First-principles data

MgAgGaSe3 (Cm) by DFT-r2SCAN => lowest Γ-point phonon frequency excluding acoustic modes (imaginary reported as negative) 35.34 cm⁻¹
orthorhombic CoMn (No. 51) by DFT-PBEsol => lowest Γ-point phonon frequency excluding acoustic modes (imaginary reported as negative) 159.1 cm⁻¹